First-principles data

We ran r²SCAN on CaMg4La5 in P4/mmm and found that its electronic density of states near the Fermi level (within about 0.2 eV) is 1.048 states/eV per atom.

When the (110) surface of InBN2 in I-42d (9.5 Å film) is calculated with MGGAC, the EA is 3.80 eV.

We ran PBEsol on a neutral Tl-on-Sm antisite defect in samarium thallium sulfide (SmTlS$_2$) in R$\bar{3}$m, No. 166 (28-atom host supercell, chemical potentials taken from the elemental phases) and found that its formation enthalpy is 4.76 eV.

When Li2PdBr6 in P-31m is calculated with HSE06+D3, the average volume per atom is 26.2 Å^3/atom.

We ran r²SCAN on the (11-20) surface of Fe2Ni5 in R-3m (3.7 Å film) and found that its magnetic moment is 1.46 Bohr magnetons per atom.

We ran PBEsol on the Mn-Fe-Sn compound Mn$_2$FeSn$_3$ in Cmmm, No. 65 and found that its electronic density of states near the Fermi level (within about 0.4 eV) is 0.533 states/eV per atom, its spin polarization near the Fermi level is -34.28 % and its maximum local spin moment is 2.257 μ_B.

We ran HSE06+D3(BJ) on a neutral I-on-Br antisite defect in Au$_2$BrI in Cmme, No. 67 (32-site supercell) and found that its computed maximum gap around the Fermi energy is 2.227 eV and its computed energy gap between occupied and unoccupied states is 2.227 eV.

When a substitutional Mo impurity at the W site in zirconium tungsten oxide (ZrW$_4$O$_{12}$) in I4/mmm, No. 139 (1 in every 8 substituted) is calculated with PBEsol, the electronic density of states near the Fermi level (within about 0.4 eV) is 0.270 states/eV per atom.